Simulation summary

Formula & Space group & Method & Elastic constant C13 [GPa] & Elastic constant C33 [GPa] & Elastic constant C44 [GPa] & Poisson's ratio (Hill average) & Longitudinal speed of sound in a polycrystal [km/s] & Transverse speed of sound in a polycrystal [km/s] \\
\hline
Rb2LiTeH & P4/mmm & PBEsol & 14.22 & 29.75 & 18.57 & 0.302 & 2.902 & 1.545 \\
NaIrS$_{2}$ & P-3m1 & HISS & 40.14 & 107.7 & 29.91 & 0.267 & 4.743 & 2.673 \\